At the r2SCAN+U+rVV10 level, Fe2BrF5 (P4/nbm) shows a ΔEf of -2.25 eV atom⁻¹.
According to r2SCAN+rVV10, TlPtAuS2 (Pnma) has a ΔEf of -0.36 eV atom⁻¹.
According to DFT-PBE, elemental mercury (Hg) (I4/mcm) has a ΔEf of -0.01 eV atom⁻¹.
At the DFT-r2SCAN level, CsNaCuS3 (C2) shows a ΔEf of -0.79 eV atom⁻¹.
At the DFT-r2SCAN level, Li3AsF6 (C2/m) shows a ΔEf of -2.76 eV atom⁻¹.
According to r2SCAN+U+rVV10, MnWO4 (P2/c) has a ΔEf of -2.26 eV atom⁻¹. Experiment gives it a formation enthalpy of -315.52 kcal/mol (298 K, derived using literature thermochemical data, hydrogen reduction equilibrium).
At the DFT-r2SCAN level, ZrCoGe (P4/nmm) (no spin) shows a ΔEf of -0.64 eV atom⁻¹.
At the r2SCAN+rVV10 level, half-Heusler MnPdSb shows a ΔEf of -0.47 eV atom⁻¹.
According to r2SCANh, boron thiophosphate (BPS4) (P-4n2) has a ΔEf of -0.34 eV atom⁻¹.
According to DFT-r2SCAN, PdCuSn (P4/nmm) has a ΔEf of -0.22 eV atom⁻¹.
At the DFT-PBEsol level, Mn2CuBe6 (P-3m1) shows a ΔEf of -0.14 eV atom⁻¹.
At the DFT-r2SCAN level, caesium bismuthide (Cs3Bi) (Pm-3m) shows a ΔEf of -0.29 eV atom⁻¹.